[r²SCAN] (101) BiZr3 surface in I-4, tetragonal: surface energy σ = 1.34 J/m^2
[Ziman's formula (on r²SCAN's electron-phonon coupling, with PBEsol's spin-orbit correction)] SnRh5 in Cmmm, orthorhombic: relative increase in electron-phonon resistivity with temperature at 300 K in r²SCAN (spin-orbit correction included, if any) = 0.364 % per K
[a calculation of effective masses (r²SCAN on HSE06+D3's structure, without spin-orbit coupling)] AlTe in R-3m, rhombohedral: energy separation between the highest and second-highest valence bands at the VBM k-point = 1.44 eV
[r²SCAN] (0001) SrAl2O7B2 surface in R-3c, rhombohedral (remark: perhaps lowered by a distortion): surface energy σ = 0.90 J/m^2
[r²SCAN] ZnTi4O2 in Cmcm, orthorhombic: mass density = 5.59 g/cc, energy relative to the most stable decomposition products = 78 meV per atom, cohesive energy = 5.35 eV/atom, electronic DOS g(E_F) = 0.44 per eV per atom
[r²SCAN] Hf8C5 in R-3m, rhombohedral: current spin polarisation (positive for majority spin) = 0.00 %, lowest plasma frequency ω_p along any direction = 2.33 eV, highest Drude plasma frequency along any direction = 2.37 eV, bulk resistivity times mean free path, ρ_0λ = 32.3 10⁻¹⁶ Ω m², ρ × λ (best axis) = 32.2 10⁻¹⁶ Ω m², ρλ figure of merit along the least favorable axis = 32.4 10⁻¹⁶ Ω m²
[r²SCAN] (0001) Mo2AlKO8 surface in P-3m1, trigonal: surface energy σ = 0.25 J/m^2
[r²SCAN] Ni4MgAs2 in P4_2/mnm, tetragonal: mass density = 7.30 g/cc, energy relative to the most stable decomposition products = 11 meV per atom, cohesive energy = 4.05 eV/atom, electronic DOS g(E_F) = 0.50 per eV per atom
[derived from AMSET without the carriers' screening of phonons (r²SCAN's bands fitted to HSE06's, with spin-orbit coupling), and from the phonons' Boltzmann equation (r²SCAN+rVV10)] ZrOTe in P4/nmm, tetragonal: maximum p-type thermoelectric figure of merit at 900 K (κ_L scaled from 300 K) = 0.53
[r²SCAN] Zn2Sn2SbP3 in C2: ε_inf = 12.45, lowest zone-center optical phonon frequency = 71 cm^-1, highest zone-centre vibrational frequency including the LO shift = 342 cm^-1, ω_min of the polar optical modes = 194 cm^-1, static birefringence Δn(0) = 0.197
[Boltzmann equation in r²SCAN] NiVO4 in C2/c, temperature: 300 (remark: without scattering by spins): r2SCAN BTE lattice thermal conductivity at 300 K, averaged over x, y and z = 11.77 W/mK, κ_lat along the lowest-conductivity axis (T = 300 K, BTE, r²SCAN) = 8.72 W/mK, ratio of largest to smallest principal lattice thermal conductivity at 300 K from the phonon Boltzmann equation at the r²SCAN level = 1.74
[r²SCAN] Zn2AlO2N in Pca21: mass density = 5.01 g/cc, energy relative to the most stable decomposition products = 37 meV per atom, cohesive energy = 4.50 eV/atom
[r²SCAN] CuLaBaS3 in Pnma, orthorhombic: mass density = 5.07 g/cc, energy relative to the most stable decomposition products = -49 meV per atom, cohesive energy = 5.12 eV/atom
[r²SCAN] In3CuSb2Se2 in P-4m2, tetragonal: net magnetization = 0.00 μ_B/atom
[r²SCAN] BaSrNb2O6 in P4/mmm: mass density = 6.25 g/cc, energy relative to the most stable decomposition products = 1 meV per atom, cohesive energy = 6.48 eV/atom, electronic DOS g(E_F) = 0.25 per eV per atom
[r²SCAN+rVV10] MoTbO4Cl in C2/m, monoclinic: formation energy per atom = -2.78 eV/atom